tetragonal SnMnLi2Se4 (space group No. 82) by r2SCAN+rVV10 → net magnetization 0.0 μB/atom